DFT results

Task: estimate the HSE06 hybrid DFT result for MgCd3Se3Te [P3m1].
Answer: theoretical band gap 1.2 eV

Q: What does SCAN+rVV10 give for Ga1 In5 P3 Sb3 [#156]?
A: The theoretical band gap is 0.0 eV.

Q: What does DFT (PBEsol) give for Al1 Nb1 W2 [#123] (P4/mmm site ordering, fraction of unlike pairs = 67%)?
A: The theoretical band gap is 0.0 eV.

Task: estimate the r2SCAN meta-GGA result for Al3 Cd7 [#12].
Answer: theoretical band gap 0.0 eV

Q: What does LDA+SOC give for Ag2Sb2MnSe6 [C2/m]?
A: The theoretical band gap is 0.0 eV.

Task: estimate the HSE06 hybrid DFT result for Pd5 Sn2 [#123].
Answer: theoretical band gap 0.0 eV

Task: estimate the HSE06 hybrid DFT result for Ba3 Gd2 Se6 [#139].
Answer: theoretical band gap 2.1 eV

Q: What does HSE06+D3(BJ) give for Sn4Ta4TeSe3 [I4mm] (-2% biaxial strain in the (001) plane)?
A: The theoretical band gap is 0.0 eV.

Q: What does r2SCAN meta-GGA give for BaRu2Ge2 [Fddd] (at 3 GPa)?
A: The theoretical band gap is 0.0 eV.

Task: estimate the HISS result for C4H7I2NS2 [#9] (at 2.5 gigapascals).
Answer: theoretical band gap 3.6 eV

Q: What does HSE06 hybrid DFT give for Fe5 Ge2 Si1 [#69] (remark: not the ground state)?
A: The theoretical band gap is 0.0 eV.

Task: estimate the r2SCAN meta-GGA result for Ag1 Cu2 Sb1 [#123].
Answer: theoretical band gap 0.0 eV